When an isolated pair of neutral Al and Bi atoms (lowest electronic state found, relative to the separate atoms) is calculated with scalar-relativistic PBE0 (remark: not checked against measurements; lacks spin-orbit coupling, which matters here), the interaction energy (1 Å apart) is 136.6 eV, the interaction energy (1.1 Å apart) is 88.48 eV, the interaction energy (1.2 Å apart) is 58.46 eV, the interaction energy (1.3 Å apart) is 39.12 eV, the interaction energy (1.4 Å apart) is 26.25 eV and the interaction energy (1.5 Å apart) is 17.48 eV.
When the Ca–Se pair (neutral atoms, isolated) (lowest-lying state found, measured from the free-atom dissociation limit) is calculated with scalar-relativistic LDA (remark: not checked against measurements), the interaction energy (1.2 Å apart) is 49.28 eV, the interaction energy (1.3 Å apart) is 32.32 eV, the interaction energy (1.4 Å apart) is 21.44 eV, the interaction energy (1.5 Å apart) is 13.82 eV, the interaction energy (1.6 Å apart) is 8.078 eV and the interaction energy (1.8 Å apart) is 0.935 eV.
When an isolated pair of neutral H and W atoms (lowest electronic state found, relative to the separate atoms) is calculated with scalar-relativistic PBE0 (remark: not checked against measurements), the interaction energy (0.3 Å apart) is 498.1 eV, the interaction energy (0.35 Å apart) is 342.1 eV and the interaction energy (0.4 Å apart) is 243.1 eV.
We ran scalar-relativistic r2SCAN on the Fe–Au pair (neutral atoms, isolated) (lowest-lying state found, measured from the free-atom dissociation limit) (remark: not checked against measurements) and found that its interaction energy (0.8 Å apart) is 428.9 eV, its interaction energy (0.9 Å apart) is 255.5 eV, its interaction energy (1 Å apart) is 156.8 eV, its interaction energy (1.1 Å apart) is 98.46 eV, its interaction energy (1.2 Å apart) is 62.80 eV and its interaction energy (1.3 Å apart) is 39.87 eV.
When the K–Ni pair (neutral atoms, isolated) (lowest-lying state found, measured from the free-atom dissociation limit) is calculated with scalar-relativistic Hartree-Fock (remark: not checked against measurements), the interaction energy (1.1 Å apart) is 46.36 eV, the interaction energy (1.2 Å apart) is 31.32 eV, the interaction energy (1.3 Å apart) is 21.66 eV, the interaction energy (1.4 Å apart) is 15.56 eV, the interaction energy (1.5 Å apart) is 11.70 eV and the interaction energy (1.6 Å apart) is 8.908 eV.
When an isolated pair of neutral In and Hf atoms (lowest electronic state found, relative to the separate atoms) is calculated with scalar-relativistic LDA (remark: not checked against measurements), the interaction energy (0.4 Å apart) is 7855.8 eV, the interaction energy (0.45 Å apart) is 5409.9 eV, the interaction energy (0.5 Å apart) is 3820.0 eV, the interaction energy (0.6 Å apart) is 2058.5 eV, the interaction energy (0.7 Å apart) is 1174.9 eV and the interaction energy (0.8 Å apart) is 686.9 eV.
We ran scalar-relativistic MP2 on the Li–Rh pair (neutral atoms, isolated) (lowest-lying state found, measured from the free-atom dissociation limit) (remark: not checked against measurements) and found that its interaction energy (0.8 Å apart) is 58.57 eV, its interaction energy (0.9 Å apart) is 34.81 eV, its interaction energy (1 Å apart) is 20.31 eV, its interaction energy (1.1 Å apart) is 11.54 eV, its interaction energy (1.2 Å apart) is 6.271 eV and its interaction energy (1.3 Å apart) is 3.106 eV.
When the Ge–In pair (neutral atoms, isolated) (lowest-lying state found, measured from the free-atom dissociation limit) is calculated with scalar-relativistic Hartree-Fock (remark: not checked against measurements; the basis may hold a barely bound electron too tightly), the interaction energy (0.45 Å apart) is 3233.5 eV.
We ran scalar-relativistic Hartree-Fock on the Ti–Se pair (neutral atoms, isolated) (lowest-lying state found, measured from the free-atom dissociation limit) (remark: not checked against measurements) and found that its interaction energy (2 Å apart) is -0.430 eV.
When the Rb–Bi pair (neutral atoms, isolated) (lowest-lying state found, measured from the free-atom dissociation limit) is calculated with scalar-relativistic CCSD(T) (remark: not checked against measurements), the interaction energy (1 Å apart) is 290.7 eV.
We ran scalar-relativistic LDA on the Sc–Fe pair (neutral atoms, isolated) (lowest-lying state found, measured from the free-atom dissociation limit) (remark: not checked against measurements) and found that its interaction energy (0.2 Å apart) is 10205.6 eV, its interaction energy (0.25 Å apart) is 6302.6 eV, its interaction energy (0.3 Å apart) is 4038.5 eV, its interaction energy (0.35 Å apart) is 2700.5 eV, its interaction energy (0.4 Å apart) is 1886.3 eV and its interaction energy (0.45 Å apart) is 1370.9 eV.
When the Fe–Hf pair (neutral atoms, isolated) (lowest-lying state found, measured from the free-atom dissociation limit) is calculated with scalar-relativistic r2SCAN (remark: not checked against measurements), the interaction energy (0.3 Å apart) is 10259.2 eV, the interaction energy (0.35 Å apart) is 6801.6 eV, the interaction energy (0.4 Å apart) is 4591.4 eV, the interaction energy (0.45 Å apart) is 3180.4 eV, the interaction energy (0.5 Å apart) is 2264.7 eV and the interaction energy (0.6 Å apart) is 1213.0 eV.
When the Rb–Sr pair (neutral atoms, isolated) (lowest-lying state found, measured from the free-atom dissociation limit) is calculated with scalar-relativistic CCSD(T) (remark: not checked against measurements), the interaction energy (0.3 Å apart) is 8923.5 eV, the interaction energy (0.35 Å apart) is 5993.9 eV, the interaction energy (0.5 Å apart) is 2239.9 eV, the interaction energy (0.6 Å apart) is 1204.3 eV, the interaction energy (0.7 Å apart) is 709.3 eV and the interaction energy (0.8 Å apart) is 451.5 eV.
When an isolated pair of neutral N and Zn atoms (lowest electronic state found, relative to the separate atoms) is calculated with scalar-relativistic Hartree-Fock (remark: not checked against measurements), the interaction energy (0.4 Å apart) is 843.8 eV, the interaction energy (0.45 Å apart) is 589.4 eV, the interaction energy (0.5 Å apart) is 418.9 eV, the interaction energy (0.6 Å apart) is 225.2 eV, the interaction energy (0.7 Å apart) is 130.7 eV and the interaction energy (0.8 Å apart) is 79.97 eV.
We ran scalar-relativistic PBE0 on the K–Pd pair (neutral atoms, isolated) (lowest-lying state found, measured from the free-atom dissociation limit) (remark: not checked against measurements) and found that its interaction energy (2 Å apart) is 0.108 eV and its interaction energy (2.2 Å apart) is -0.654 eV.
When the Li–Nb pair (neutral atoms, isolated) (lowest-lying state found, measured from the free-atom dissociation limit) is calculated with scalar-relativistic CCSD(T) (remark: not checked against measurements), the interaction energy (1.4 Å apart) is 4.928 eV, the interaction energy (1.5 Å apart) is 3.467 eV, the interaction energy (1.6 Å apart) is 2.555 eV, the interaction energy (1.8 Å apart) is 0.808 eV and the interaction energy (2 Å apart) is -0.313 eV.